DFT results

Compound & Symmetry & System & Functional & Result \\
\hline
Ti$_2$Ni & No. 140 & keeping the Hf$_2$Ni lattice & PET-OMat-S (machine-learned potential) & frequency of the lowest Γ-point optical mode (negative values denote imaginary frequencies) 45.03 cm-1 \\
TaNi & P4/mmm & - & optB88-vdW & frequency of the lowest Γ-point optical mode (negative values denote imaginary frequencies) 159.6 cm-1 \\
MoPt & No. 51 & - & HSE12s & theoretical band gap E$_g$ 0.00 eV \\
Sr$_3$SiO$_5$ & No. 215 & - & MACE-MPA-0+D3(BJ) (machine-learned potential) & frequency of the lowest Γ-point optical mode (negative values denote imaginary frequencies) 82.18 cm-1 \\
Au$_2$AgZn & No. 123 & P = 3 GPa & PET-MAD-S 1.6 (machine-learned potential) & frequency of the lowest Γ-point optical mode (negative values denote imaginary frequencies) 61.03 cm-1 \\
HfTiMnPt & P4mm & - & DFT-PBEsol & mean atomic volume 15.2 Å3/atom \\
Sc$_2$In$_3$AlN$_6$ & No. 65 & - & PET-OMAD-S (machine-learned potential) & frequency of the lowest Γ-point optical mode (negative values denote imaginary frequencies) -189.2 cm-1 \\
CBrN & No. 59 & P = 2 GPa & PET-OMat-S+D3(BJ) (machine-learned potential) & mean atomic volume 18.9 Å3/atom \\
W$_2$MoS$_6$ & No. 8 & biaxially strained by +2.4% in the (001) plane & rVV10 & mean atomic volume 19.3 Å3/atom \\
TiSTe & P-6m2 & - & r²SCAN+rVV10 & average DOS within approximately ±0.2 eV of the Fermi level 0.639 states/eV per atom; spin polarization ratio near the Fermi energy 23.47 %; largest atomic spin magnetic moment 0.109 μB \\
CsScS$_2$ & No. 194 & -4.5% strain along the [1-100] axis, no transverse cell relaxation & MACE-MPA-0+D3(BJ) (machine-learned potential) & frequency of the lowest Γ-point optical mode (negative values denote imaginary frequencies) 54.35 cm-1 \\
Cd3Mg2S3Se2 & R3m & - & WC & theoretical E$_g$^dir 1.383 eV \\
ordered Sc$_2$Se$_{2.5}$S$_{0.5}$ & No. 6 & - & DFT-PBEsol & polycrystalline longitudinal elastic wave velocity v$_l$ 4.199 km/s; aggregate shear-wave velocity V$_S$ 2.384 km/s; Debye temperature derived from elastic moduli 276.4 K \\
Sc3InBN5 & Imm2 & - & PET-OMAD-S (machine-learned potential) & E$_f$ -0.86 eV/atom \\
AlRh & No. 141 & - & SG4 & resistivity–mean free path product in the basal plane 7.656 10⁻¹⁶ Ω m²; bulk resistivity × MFP, c direction 7.963 10⁻¹⁶ Ω m² \\
LiTlCl$_2$ & No. 63 & biaxially strained by +3% in the (010) plane & DFT (r2SCAN) & mean atomic volume 26.4 Å3/atom \\